Computed values

Within DFT (PBEsol), BaMg2AgAu (I4mm) is found to have a lowest zone-center optical phonon frequency (negative if imaginary) of 70.67 cm⁻¹, a basal-plane resistivity due to electron-phonon scattering at 300 K of 13.26 μΩ-cm, a ρph(300 K) along c of 17.21 μΩ-cm, a λe-ph of 0.276 and an electronic mean free path ℓ at 300 K of 11.50 nm.
Within DFT (r2SCAN), Nb5Ag (P4/mmm) (lattice fixed to that of Nb5Cu) is found to have a lowest zone-center optical phonon frequency (negative if imaginary) of 73.20 cm⁻¹.